Sm2Mn3Sb4S12 in C2/m / AM05 (remark: in its own antiferromagnetic order; 4f moments left out) / magnetic moment 0.00 Bohr magnetons per atom
triclinic potassium dimolybdate in P-1, no. 2 / revPBE (remark: it relaxed far from the starting structure; of the electrons alone, at long wavelengths) / optical refractive index 1.69 / birefringence magnitude 0.216